DFT results

| formula | symmetry | case | method | density of states within about 0.2 eV of the Fermi level [states/eV per atom] |
|---|---|---|---|---|
| VPd | P4/mmm | (110) surface, 5.6 Å film | DFT-PBEsol | 1.202 |